Simulation summary

[HSE06] wurtzite aluminum nitride, Au substitutional on Al, charge +2, spin 1, about C3v symmetry, nucleus: Al with 4 N at 1.87 to 1.96 Å, 3.11 Å from the atom with the most spin, mean of 3 alike (remark: the isotropic part lacks core polarization): isotropic component of the aluminum-27 hyperfine interaction = 2.09 MHz, b(²⁷Al) = (A∥ − A_iso)/2 = 0.34 MHz
[PBEsol on HSE06 geometries] theta-aluminium oxide, pair made of an Al vacancy and a H interstitial defect, charge -1, spin 1/2, on the Al site with 4 O at a mean 1.77 Å, about Cs symmetry, nucleus: Al with 6 O at 1.85 to 2.04 Å, 1.89 Å from the atom with the most spin, mean of 2 alike (remark: the isotropic part lacks core polarization): isotropic component of the aluminum-27 hyperfine interaction = -22.9 MHz, b(²⁷Al) = (A∥ − A_iso)/2 = 0.99 MHz